Calculated properties

r2SCAN+rVV10 gives MoO2Br2 adsorbed on methylated amorphous SiO2 (a model of SiOCH), with 2.8 Si-CH3 and 1.4 OH per nm² (1.45 nm² cell) (remark: not checked against measurements; one patch of a glass that a learned potential made; the slab may have a lower form) a molecular adsorption energy (negative if bound) of -0.70 eV.
optB88-vdW//r2SCAN+rVV10 predicts that tricarbonyl(trimethylenemethane)ruthenium adsorbed on a full inhibitor layer of aniline (bound by aniline → C6H6N* + ½ H2; 1.9 per nm²), less one molecule per cell, on bare Ru(0001) (1.57 nm² cell) (remark: not checked against measurements) has a molecular adsorption energy (negative if bound) of -3.19 eV.
optB88-vdW//r2SCAN+rVV10 predicts that HfCl4 adsorbed on a full inhibitor layer of acetylacetone (enol) (bound by Hacac → C5H7O2* + ½ H2; 2.7 per nm²) on clean (110) facet of W (1.48 nm² cell) (remark: not checked against measurements) has a molecular adsorption energy (negative if bound) of -0.48 eV.
optB88-vdW//r2SCAN+rVV10 gives H2 adsorbed on β-Si3N4(0001) with 6.0 OH and 6.0 NH per nm², carrying the product of O-H* + Ru(tmm)(CO)3 → O-Ru(CO)3(tmm·H)* (1.50 nm² cell) (remark: not checked against measurements; the slab has a lower form) a molecular adsorption energy (negative if bound) of -0.10 eV.
rev-vdW-DF2//r2SCAN+rVV10 predicts that tricarbonyl(trimethylenemethane)ruthenium adsorbed on a full inhibitor layer of butanal (bound by butanal → C4H7O* + ½ H2; 5.6 per nm²), less one molecule per cell, on pristine (100) surface of TiN (1.78 nm² cell) (remark: not checked against measurements) has a molecular adsorption energy (negative if bound) of -0.32 eV.
optB88-vdW//r2SCAN+rVV10 predicts that MoCl5 adsorbed on a full inhibitor layer of hexafluoroacetylacetone (enol) (bound by Hhfac + OH* → C5HO2F6* + H2O; 2.7 per nm²) on amorphous Al2O3 surface with an OH density of 7.2 nm⁻² (1.11 nm² cell) (remark: not checked against measurements; one patch of a glass that a learned potential made; the slab has a lower form) has a molecular adsorption energy (negative if bound) of -0.65 eV.
rev-vdW-DF2//r2SCAN+rVV10 predicts that trimethoxy(propyl)silane adsorbed on clean (110) facet of Mo (1.12 nm² cell) (remark: this method missed its lab check on desorption; the adsorbed molecule has a nearly broken bond) has a molecular adsorption energy (negative if bound) of -1.76 eV.
optB88-vdW//r2SCAN+rVV10 gives bis(ethylcyclopentadienyl)ruthenium adsorbed on a full inhibitor layer of 1-hexyne (bound by BuCCH → C6H9* + ½ H2; 6.1 per nm²) on clean (111) facet of Cu (1.48 nm² cell) (remark: not checked against measurements) a molecular adsorption energy (negative if bound) of -0.57 eV.
optB88-vdW//r2SCAN+rVV10 predicts that HfCl4 adsorbed on clean (111) facet of Ir (1.02 nm² cell) (remark: not checked against measurements) has a molecular adsorption energy (negative if bound) of -1.71 eV.
optB88-vdW//r2SCAN+rVV10 gives MoCl5 adsorbed on a full inhibitor layer of acetic acid (bound by AcOH → C2H3O2* + ½ H2; 7.2 per nm²) on clean (111) facet of Pt (1.67 nm² cell) (remark: not checked against measurements; the adsorbed precursor is ionized, so this holds only at about one per cell) a molecular adsorption energy (negative if bound) of -1.36 eV.
ωB97M-V//r2SCAN+rVV10 gives dimethylbis(methylcyclopentadienyl)hafnium adsorbed on amorphous HfO2 surface with an OH density of 6.7 nm⁻² (1.19 nm² cell) (remark: not checked against measurements; crowded by its periodic images; one patch of a glass that a learned potential made) a molecular adsorption energy (negative if bound) of -1.56 eV.